Compound, Space group, Case, Theory, Remark, Magnetic moment per atom [Bohr magnetons per atom]
RhSrO3, "Imma, #74", -, DFT (PBEsol), -, 0.2
WMoSc2Mg2O8, "C2/m, #12", "uniaxially strained by +1.5% along [010], zero transverse strain", hybrid DFT (HSE06), not the ground state, 0.0